According to r2SCAN+rVV10, the removal of one surface atom as H2O(g) on hydroxylated α-Al2O3(1-102), with 4.1 terminal OH and 4.1 bridging OH per nm², after adsorbing 1.6 HF per nm² (lateral cell area of 1.22 nm²) (remark: not checked against measurements; an upper bound; the starting surface has a lower form) has a removal energy (at the easiest site found, with any ligands taken from the surface) of 1.86 eV. At the RPBE//r2SCAN+rVV10 level, the removal of one surface atom as H2O(g) on SrO-terminated tetragonal SrTiO3(001), initially clean, with 2.5 HF nm⁻² adsorbed (lateral cell area of 1.21 nm²) (remark: not checked against measurements; an upper bound) shows a removal energy (at the easiest site found, with any ligands taken from the surface) of 1.18 eV. At the HSE06//r2SCAN+rVV10 level, the removal of one surface atom as GaF3(g) on F-covered GaAs(110) at a coverage of 4.4 F atoms/nm², starting from the clean surface (lateral cell area of 1.35 nm²) (remark: not checked against measurements; a rebuilt layer, which a real surface needn't reach; an upper bound) shows a removal energy (at the easiest site found, with any ligands taken from the surface) of 3.07 eV. According to RPBE//r2SCAN+rVV10, the removal of one surface atom as H2O(g) on H-covered rutile SnO2(110) at 3.1 H/nm², starting from the bare surface (lateral cell area of 1.29 nm²) (remark: not checked against measurements; a rebuilt layer, which a real surface needn't reach; an upper bound; electrons probably enter the slab's conduction band, so it's sensitive to the cell and method; sensitive to the slab's thickness) has a removal energy (at the easiest site found, with any ligands taken from the surface) of 1.58 eV. According to r2SCAN+rVV10, the removal of one surface atom as SiF2(g) on F-substituted OH/Si(111) (one OH atop each outermost Si, 7.8 OH per nm² replaced) (lateral cell area of 1.15 nm²) (remark: not checked against measurements; an upper bound) has a removal energy (at the easiest site found, with any ligands taken from the surface) of 5.18 eV. At the r2SCAN+rVV10 level, the removal of one surface atom as NF3(g) on initially bare NbN(100), after replacing 10.3 N per nm² by 3 F each (0.78 nm² cell) (remark: not checked against measurements; a rebuilt layer, which a real surface needn't reach; an upper bound; the slab may be too thin) shows a removal energy (at the easiest site found, with any ligands taken from the surface) of 14.62 eV. At the RPBE//r2SCAN+rVV10 level, the removal of one surface atom as H2O(g) on F-containing amorphous SiO2 (restructured, HF uptake of 4.1 molecules nm⁻²) (lateral cell area of 1.45 nm²) (remark: not checked against measurements; a rebuilt layer, which a real surface needn't reach; an upper bound; one patch of a glass that a learned potential made) shows a removal energy (at the easiest site found, with any ligands taken from the surface) of 0.41 eV. At the r2SCAN+rVV10 level, the removal of one surface atom as SiCl3(g) on 4H-SiC(000-1), with one H on each top C atom, after adsorbing 4.1 HCl per nm² (0.98 nm² cell) (remark: not checked against measurements; a rebuilt layer, which a real surface needn't reach; an upper bound; on the hexagonally stacked one of this polytype's two terraces) shows a removal energy (at the easiest site found, with any ligands taken from the surface) of 3.52 eV. At the rev-vdW-DF2//r2SCAN+rVV10 level, the removal of one surface atom as NH3(g) on HF-dosed β-Si3N4(0001) with 6.0 nm⁻² NH2 and 6.0 nm⁻² NH, at HF coverage 5.3 nm⁻² (lateral cell area of 1.50 nm²) (remark: not checked against measurements; an upper bound) shows a removal energy (at the easiest site found, with any ligands taken from the surface) of 0.42 eV. According to RPBE//r2SCAN+rVV10, the removal of one surface atom as IrH(g) on Ir(111) slab, initially bare, with H surface coverage of 11.8 atoms per square nanometre (lateral cell area of 0.76 nm²) (remark: not checked against measurements; an upper bound) has a removal energy (at the easiest site found, with any ligands taken from the surface) of 6.69 eV. According to rev-vdW-DF2//r2SCAN+rVV10, the removal of one surface atom as GaCl3(g) on GaN(0001) with every outermost Ga singly capped (OH:H2O = 3:1), after adsorptive uptake of 3.8 HCl nm⁻² (lateral cell area of 1.05 nm²) (remark: not checked against measurements; a rebuilt layer, which a real surface needn't reach; an upper bound; the polar slab has an unscreened field; the starting surface has a lower form) has a removal energy (at the easiest site found, with any ligands taken from the surface) of 4.24 eV. According to HSE06//r2SCAN+rVV10, the removal of one surface atom as MgBr2(g) on pristine MgO(100) after adsorption of 8.5 HBr/nm² (lateral cell area of 1.41 nm²) (remark: not checked against measurements; a rebuilt layer, which a real surface needn't reach; an upper bound) has a removal energy (at the easiest site found, with any ligands taken from the surface) of 2.80 eV. According to rev-vdW-DF2//r2SCAN+rVV10, the removal of one surface atom as ZrF4(g) on initially bare ZrN(100) after substitution of 7.2 N per nm², each by 3 F (lateral cell area of 0.84 nm²) (remark: not checked against measurements; a rebuilt layer, which a real surface needn't reach; an upper bound) has a removal energy (at the easiest site found, with any ligands taken from the surface) of 2.07 eV. At the r2SCAN+rVV10 level, the removal of one surface atom as Rh(g) on Rh(111) slab, initially bare, with S surface coverage of 12.1 atoms per square nanometre (lateral cell area of 0.75 nm²) (remark: not checked against measurements; a rebuilt layer, which a real surface needn't reach; an upper bound; r2SCAN+rVV10's magnetism here may be an artefact) shows a removal energy (at the easiest site found, with any ligands taken from the surface) of 6.34 eV. At the rev-vdW-DF2//r2SCAN+rVV10 level, the removal of one surface atom as SiH4(g) on initially bare Si0.5Ge0.5(100), with buckled dimers (p(2×2)), after adsorbing 4.9 H per nm² (1.23 nm² cell) (remark: not checked against measurements; an upper bound; one random arrangement of the alloy) shows a removal energy (at the easiest site found, with any ligands taken from the surface) of 3.37 eV. At the r2SCAN+rVV10 level, the removal of one surface atom as GeF2(g) on germanium (100)-(2×1) with a single chlorine on each dimer atom, after 1.6 Cl per nm² are replaced by fluorine (lateral cell area of 1.28 nm²) (remark: not checked against measurements; an upper bound) shows a removal energy (at the easiest site found, with any ligands taken from the surface) of 2.82 eV.